Simulation summary

With LAK, we obtain for a (010)-oriented surface of β-gallium(III) selenide (#9) (d_slab = 17.5 Å) an E_vac − E_VBM of 5.66 eV.
Calculations on a (001)-oriented surface of orthorhombic platinum silicide (d_slab = 5.9 Å) with PBEsol yield an average DOS within approximately ±0.2 eV of the Fermi level of 0.530 states/eV per atom.
Calculations on monoclinic Cd4P6ICl (#5) with r²SCAN+rVV10 yield a hole eff. mass (directional harmonic avg.) of 0.533 m₀.
Calculations on the (001) surface of BiSeCl (Pnma) (7.8 Å film) with LDA yield an E_vac − E_VBM of 6.27 eV.
With PET-OMat-S (machine-learned potential), we obtain for a (100)-oriented surface of orthorhombic manganese phosphide (#62) (d_slab = 5.2 Å) a surface energy per unit area of 2.28 J m-2.
Calculations on an atomically thin sheet of monoclinic WMoS4 (#8) (layer number N = 1) with PBE+D3(BJ) yield a cleavage energy of 0.54 J m-2.
Calculations on a neutral Fe-on-Te antisite in tetragonal FeTe (P4/nmm) (32-atom cell, Te-rich) with rVV10 yield a formation enthalpy of 2.30 eV.
Calculations on a (110)-oriented surface of orthorhombic Ga2Al2PN3 (#42) (d_slab = 11.9 Å) with SevenNet-l3i5 (machine-learned potential) yield a surface energy per unit area of 1.32 J m-2.
With PBEsol, we obtain for a (001)-oriented surface of B20 manganese monosilicide (d_slab = 8.9 Å) a mean nearest-neighbour (NN) spacing of 2.311 Å, a distance between the top and bottom atomic planes of the slab of 7.537 Å and a minimum nearest-neighbour distance of 2.273 Å.
With LDA, we obtain for cubic YHg (#221) (remark: doubtful) an average DOS within approximately ±0.4 eV of the Fermi level of 0.955 states/eV per atom.
Calculations on a germanium dopant on an arsenic site (Ge_As) (7-fold site) in orthorhombic zirconium diarsenide (#62) (12.5% Ge doping) with PBE yield an average DOS within approximately ±0.4 eV of the Fermi level of 0.259 states/eV per atom.
Calculations on a (010)-oriented surface of orthorhombic SnGeN2 (#46) (d_slab = 11.7 Å) with HSE06@PBE yield an electron affinity of 3.55 eV.